According to r2SCAN+rVV10 and r2SCAN, zinc-blende InP (space group F-43m) has a Fröhlich coupling constant α for electrons of 0.120, an e⁻ polaron binding energy of 5.1 meV, an electron polaron mass of 0.080 mₑ, a hole Fröhlich parameter αh of 0.291, a h⁺ polaron binding energy of 12 meV and a polaron effective mass mp* (holes) of 0.52 mₑ. At the r2SCAN meta-GGA level, triclinic BaCaO4 (space group P-1) shows a Fröhlich coupling constant α for electrons of 3.61, an e⁻ polaron binding energy of 167 meV, an electron polaron mass of 2.0 mₑ, a hole Fröhlich parameter αh of 5.23, a h⁺ polaron binding energy of 250 meV and a ⟨ħω_LO⟩ of 44 meV.